DFT results

We ran SevenNet-l3i5 (machine-learned potential) on W2TaSi2C5 (space group P3m1, trigonal) (remark: without LO-TO splitting) and found that its highest Γ-point phonon frequency is 850 cm⁻¹. When SrO3 (space group Aea2, orthorhombic) is calculated with SevenNet-0+D3(BJ) (machine-learned potential) (remark: without LO-TO splitting), the highest Γ-point phonon frequency is 806 cm⁻¹. We ran SevenNet-l3i5 (machine-learned potential) on CdTl4P4S (space group R3m, rhombohedral) (under 1 GPa) (remark: without LO-TO splitting) and found that its highest Γ-point phonon frequency is 310 cm⁻¹. When pyrochlore Sc2Si2O7 (space group Fd-3m) (at 2 GPa) is calculated with GGA-PBEsol (remark: without LO-TO splitting), the highest Γ-point phonon frequency is 868 cm⁻¹. When MgSnAs2 (space group Pna2_1, orthorhombic) (in the unit cell of MgGeAs2) is calculated with PET-MAD-S 1.6 (machine-learned potential) (remark: without LO-TO splitting), the highest Γ-point phonon frequency is 344 cm⁻¹. When SrY2F8 (space group C2/m, monoclinic) (-0.5% [001] uniaxial strain) is calculated with r²SCAN (remark: without LO-TO splitting), the highest Γ-point phonon frequency is 458 cm⁻¹. When CdHgZnS3 (space group Cm, monoclinic) is calculated with GGA-PBEsol (remark: without LO-TO splitting), the highest Γ-point phonon frequency is 313 cm⁻¹. When barium metaplumbate (BaPbO3) (space group R3m, rhombohedral) is calculated with r²SCAN (remark: without LO-TO splitting), the highest Γ-point phonon frequency is 566 cm⁻¹. We ran GGA-PBEsol on ordered Cs0.5Rb1.5TlAgTe2 (space group Pm, monoclinic) (in the unit cell of CsRb3Tl2In2Te4) (remark: without LO-TO splitting) and found that its highest Γ-point phonon frequency is 150 cm⁻¹. When MnVF6 (space group R-3, rhombohedral) is calculated with r²SCAN (remark: doubtful: the run may have ended in a false, metastable or unconverged electronic or spin state; without LO-TO splitting), the highest Γ-point phonon frequency is 548 cm⁻¹. When ordered Ca3Si0.5Ge0.5O (space group Imm2, orthorhombic) (under 2 GPa) is calculated with LDA (remark: without LO-TO splitting), the highest Γ-point phonon frequency is 423 cm⁻¹. We ran HSE on tungsten diarsenide (WAs2) (space group C2/m, monoclinic) (remark: without LO-TO splitting) and found that its highest Γ-point phonon frequency is 320 cm⁻¹. We ran r²SCAN on Hf2SnN (space group P6_3/mmc, hexagonal) (in the unit cell of Hf2GeN) (remark: without LO-TO splitting) and found that its highest Γ-point phonon frequency is 580 cm⁻¹. We ran r²SCAN on Ag2CdHfSe2Te2 (space group Fmm2, orthorhombic) (remark: without LO-TO splitting) and found that its highest Γ-point phonon frequency is 224 cm⁻¹. We ran r²SCAN on ZnSnBi2 (space group I-42d, tetragonal) (uniaxially strained by +1.5% along [001], zero transverse strain) (remark: without LO-TO splitting) and found that its highest Γ-point phonon frequency is 165 cm⁻¹. When SnSi4C (space group Imm2, orthorhombic) is calculated with LDA (remark: without LO-TO splitting), the highest Γ-point phonon frequency is 564 cm⁻¹. We ran GGA-PBEsol on LuCu4In (space group F-43m, cubic) (+3.6% (001) biaxial strain, out-of-plane dimension fixed) (remark: without LO-TO splitting) and found that its highest Γ-point phonon frequency is 247 cm⁻¹. When BeHg2Te3 (space group Cmc2_1, orthorhombic) is calculated with PET-OMat-S+D3(BJ) (machine-learned potential) (remark: without LO-TO splitting), the highest Γ-point phonon frequency is 458 cm⁻¹. We ran GGA-PBEsol on BaSrAuBi (space group F-43m, cubic) (remark: without LO-TO splitting) and found that its highest Γ-point phonon frequency is 102 cm⁻¹. When Y2NiCu (space group Amm2, orthorhombic) is calculated with GGA-PBEsol (remark: without LO-TO splitting), the highest Γ-point phonon frequency is 189 cm⁻¹. We ran PET-MAD-S 1.6 (machine-learned potential) on CaMgGa3 (space group I-4m2) (remark: without LO-TO splitting) and found that its highest Γ-point phonon frequency is 262 cm⁻¹. When BaMgYWO6 (space group Cm) is calculated with HSE (remark: without LO-TO splitting), the highest Γ-point phonon frequency is 798 cm⁻¹. When LuScSe2BrCl (space group Pmm2, orthorhombic) is calculated with LDA (remark: without LO-TO splitting), the highest Γ-point phonon frequency is 299 cm⁻¹. We ran PET-MAD-S 1.6 (machine-learned potential) on CdY2Ag (space group P4/mmm) (remark: without LO-TO splitting) and found that its highest Γ-point phonon frequency is 156 cm⁻¹. When KIF2 (space group P6_3/mmc, hexagonal) is calculated with HSE (remark: without LO-TO splitting), the highest Γ-point phonon frequency is 476 cm⁻¹. When ordered In2.5Al0.5N2As (space group P3m1, trigonal) is calculated with r²SCAN (remark: without LO-TO splitting), the highest Γ-point phonon frequency is 698 cm⁻¹. We ran r²SCAN on MgYScCo2 (space group I-4m2) (remark: without LO-TO splitting) and found that its highest Γ-point phonon frequency is 340 cm⁻¹. We ran rVV10 on Bi2STeF2 (space group P3m1, trigonal) (remark: without LO-TO splitting) and found that its highest Γ-point phonon frequency is 252 cm⁻¹. We ran GGA-PBEsol on AgInI4 (space group I-4, tetragonal) (remark: without LO-TO splitting) and found that its highest Γ-point phonon frequency is 175 cm⁻¹. We ran r2SCAN+D3(BJ) on C3BrN (space group P2_1/m, monoclinic) (remark: without LO-TO splitting) and found that its highest Γ-point phonon frequency is 2308 cm⁻¹. When rock salt indium monotelluride (-3% [111] uniaxial strain) is calculated with HSE (remark: without LO-TO splitting), the highest Γ-point phonon frequency is 84 cm⁻¹. We ran HSE on Nb2CuC (space group R-3m, rhombohedral) (in the unit cell of Nb2AuC) (remark: without LO-TO splitting) and found that its highest Γ-point phonon frequency is 642 cm⁻¹.